compound & space group & theory & result \\
\hline
Zr4ZnIn & C2/m & r2SCAN & ⟨V_Bader⟩(Zr) 20.1 Å³; ⟨V_Bader⟩(Zn) 21.3 Å³; ⟨V_Bader⟩(In) 26.7 Å³ \\
Tl₃Cd₂NiF₉ & P3̄m1 & r²SCAN+U & ⟨V_Bader⟩(Tl) 26.7 Å³; ⟨V_Bader⟩(Cd) 13.4 Å³; ⟨V_Bader⟩(Ni) 8.6 Å³; ⟨V_Bader⟩(F) 13.5 Å³ \\
Sc₂PTe & R3̄m & r2SCAN & ⟨V_Bader⟩(Sc) 11.4 Å³; ⟨V_Bader⟩(P) 28.9 Å³; ⟨V_Bader⟩(Te) 35.9 Å³ \\
SrCo₆S₈ & R3̄ & r2SCAN & ⟨V_Bader⟩(Sr) 18.1 Å³; ⟨V_Bader⟩(Co) 10.1 Å³; ⟨V_Bader⟩(S) 20.6 Å³ \\
C₁₂H₂₁NO & P1̄ & r²SCAN+rVV10 & ⟨V_Bader⟩(C) 8.0 Å³; ⟨V_Bader⟩(H) 6.5 Å³; ⟨V_Bader⟩(O) 15.7 Å³; ⟨V_Bader⟩(N) 23.0 Å³ \\
CrPd₆Sb & P4/mmm & r2SCAN & ⟨V_Bader⟩(Cr) 11.1 Å³; ⟨V_Bader⟩(Pd) 16.0 Å³; ⟨V_Bader⟩(Sb) 16.7 Å³ \\
YScTi2Ge2 & P4mm & r2SCAN & ⟨V_Bader⟩(Y) 16.5 Å³; ⟨V_Bader⟩(Sc) 13.2 Å³; ⟨V_Bader⟩(Ti) 14.3 Å³; ⟨V_Bader⟩(Ge) 30.6 Å³ \\
Tl₂Ag₂PdO₆ & C2/m & r2SCAN & ⟨V_Bader⟩(Tl) 16.7 Å³; ⟨V_Bader⟩(Ag) 23.6 Å³; ⟨V_Bader⟩(Pd) 10.7 Å³; ⟨V_Bader⟩(O) 13.1 Å³ \\